Computed values

| formula | system | functional | remark | result |
|---|---|---|---|---|
| clean copper (111) surface | ordered monolayer of the phosphonic acid C8H19O3P (R-PO(OH)2 → RPO3H* + ½ H2, R = octyl) | rev-vdW-DF2 | this kind of calculation missed its lab check | SAM packing density with the lowest energy per adsorbate (3.64 vs 4.55 vs 5.21) 4.55 molecules/nm² |
| unmodified HfO2(-111) in the monoclinic phase | ordered monolayer of the carboxylic acid C9H18O2 (R-COOH → RCOO* + H*, R = octyl, H* on a surface anion) | optB88-vdW on rev-vdW-DF2 geometries | this kind of calculation missed its lab check | most favorable packing density by energy per molecule (2.29 or 4.58) 2.29 molecules/nm² |